Task: estimate the PBEsol result for a neutral C vacancy (site 1 of 4) in NbSi3C4 (P3m1) (32-atom cell, from the pure elements) (remark: doubtful: it includes the strain energy of another functional's geometry).
Answer: formation energy E_f 2.88 eV